Calculated properties

compound, symmetry, system, method, remark, result
Sc2In3, P4/m, -, SevenNet-0 (machine-learned potential), without LO-TO splitting, highest phonon wavenumber at q = 0 (without LO–TO splitting) 165 1/cm
TiMo2SiC4(11-20) surface, "P3m1, trigonal", 6.6 Å slab, GGA-PBEsol, -, computed band-gap energy 0.00 eV
Ga6AlSn intermetallic, "P4/mmm, tetragonal", "neutral Ga monovacancy (V_{Ga}) (next to 4 Al and 8 Ga), 32-site supercell, all Δμ = 0 relative to the elemental phases", GGA-PBEsol, doubtful, formation energy E_f 0.25 eV
yttrium monosulfide, -, "(001)-cut slab, around 11 angstroms thick, outermost yttrium swapped out for gadolinium", HSE12s, -, magnetization M 1.80 μB per atom